Calculated properties

Compound  Space group  Functional  Theoretical band gap [eV]
Pb15FeS48  Cm  hybrid DFT (HSE06)  0.75